Calculated properties

Calculations on a neutral silicon-site vacancy (site 1 of 2) in monoclinic Ge2Si (space group P2_1) (24 atoms per supercell) with HSE yield a calculated gap between filled and empty levels of 0.055 eV. With HSE, we obtain for a chlorine dopant on an oxygen site in tetragonal Bi2CuO4 (space group P4/ncc) (substituted fraction x = 1/16) (remark: not the ground state) a calculated gap between filled and empty levels of 0.539 eV, a net spin moment of the cell of 3 μB and a largest spin moment on one atom of 0.728 μB. With SG4, we obtain for a lead dopant on a copper site in tetragonal AgCuInGaSe4 (space group I-4) (substituted fraction x = 1/4) a calculated gap between filled and empty levels of 0.000 eV. Calculations on a neutral boron-site vacancy in rhombohedral Ga4BP5 (space group R3m) (40 atoms per supercell) with PBEsol+D3 (remark: doubtful: the moment doesn't fit the electron count, so bands are partly filled on this k-mesh) yield a calculated gap between filled and empty levels of 0.000 eV. Calculations on nevskite (BiSe) with LDA yield a calculated gap between filled and empty levels of 0.000 eV. With GGA-PBEsol, we obtain for a bismuth dopant on a gold site in orthorhombic Ca2AuN (space group Cmcm) (25% Bi doping) (remark: doubtful: the moment doesn't fit the electron count, so bands are partly filled on this k-mesh) a calculated gap between filled and empty levels of 0.000 eV. With GGA-PBEsol, we obtain for a neutral sulfur-site vacancy (site 1 of 6) in trigonal ordered HgS0.75Se0.25 (space group P3m1) (48 atoms per supercell) a calculated gap between filled and empty levels of 0.021 eV. Calculations on substitutional cobalt in Si-I (substituted fraction x = 1/32) with B1WC yield a calculated gap between filled and empty levels of 0.000 eV, a net spin moment of the cell of 1 μB and a largest spin moment on one atom of 1.139 μB. With LDA, we obtain for SiGe (space group P63mc) a calculated gap between filled and empty levels of 0.177 eV. Calculations on a neutral antimony-site vacancy (site 1 of 3) in triclinic ordered GaP0.5Sb0.5 (space group P1) (24 atoms per supercell) with optPBE-vdW yield a calculated gap between filled and empty levels of 0.000 eV. Calculations on trigonal In3Ga3N5As (space group P3m1) with GGA-PBEsol yield a calculated gap between filled and empty levels of 0.000 eV. Calculations on monoclinic TaAs2 (space group C2/m) with BEEF-vdW yield a calculated gap between filled and empty levels of 0.000 eV.